GLLB-SC run on ScCu2InO4 [P-3m1, #164], ε_[1-100] = +1%, uniaxial (remark: doubtful) finished: reciprocal of the direction-averaged inverse hole effective mass = 3.590 m_0
DFT-r2SCAN run on CaAu2O4 [I4_1/a, #88] (remark: doubtful) finished: reciprocal of the direction-averaged inverse hole effective mass = 3.493 m_0
mBJ run on HfSn3O8 [C222, #21] (remark: doubtful) finished: reciprocal of the direction-averaged inverse hole effective mass = 3.572 m_0
r²SCAN+D3(BJ)-ATM run on ZrSn2N4 [Pm, #6] (remark: doubtful) finished: reciprocal of the direction-averaged inverse hole effective mass = 1.384 m_0